Simulation summary

Experiment gives HfNi2Al (Fm-3m) a band gap of 0 eV (Heusler, a metal, no gap). When L21 HfNi2Al is calculated with DFT-PBEsol, the theoretical band gap Eg is 0.0 eV.